{"compound": "CoNiY₂O₆", "space_group": "P2₁/c, #14", "method": "HSE06", "largest magnitude of the magnetisation integrated over one Ni-centred atomic sphere [Bohr magnetons]": 1.61, "largest magnitude of the magnetisation integrated over one Co-centred atomic sphere [Bohr magnetons]": 1.24}
{"compound": "Ti2Pd2Cu3", "space_group": "C2/m", "method": "r2SCAN", "ρλ along the worst axis [×10⁻¹⁶ Ω m²]": 46.0}